DFT results

| crystal | symmetry | system | method | density of states N(E) averaged over approximately EF ± 0.2 eV [states/eV per atom] |
|---|---|---|---|---|
| Sc4BBrCl4(010) slab | C2/m, #12 | 7.1-Å-thick slab | r2SCAN+SOC | 0.565 |